Calculated properties

[rev-vdW-DF2] Si-precovered Mo(110) (14.3 Si per nm²) with adsorbed SiCl, supercell area of 1.12 nm² (remark: this method missed its lab check on clean surfaces; an adsorbed state may be short-lived): shift in adsorption energy vs. the clean surface (positive if weaker) = 1.26 eV
[rev-vdW-DF2] O-precovered Ir(111) (7.8 O per nm²) with adsorbed CH2C, supercell area of 1.03 nm²: shortest C–Ir bond length between adsorbate and surface = 2.00 Å, C-C bond length of the adsorbed species = 1.41 Å, length of the C–H bond in the adsorbed state = 1.09 Å
[rev-vdW-DF2//r2SCAN+rVV10] Ta(NtBu)(NEt2)3 adsorbed on fluorinated monoclinic HfO2(-111), with 18.3 F per nm², molecular adsorbate, areal density 0.57 nm⁻² (remark: not checked against measurements; the surface is metastable, as it has a lower form; a bond of the surface opens): ΔE_ads (negative means binding) = -1.53 eV
[GGA-PBEsol] hydroxylated α-Al2O3(0001), with 15.3 bridging OH per nm², band of the O-H stretch of weakly hydrogen-bonded OH bonded to two Al (2 modes per cell) at the reacting site after the step O-H* + SiMe3(NMe2) → O-SiMe3* + HNMe2, 1.4 nm² cell (remark: not checked against measurements; the product may have lower forms; rough, from few k-points): absolute IR intensity A per cell (E ∥ surface, both directions summed) = 91 km/mol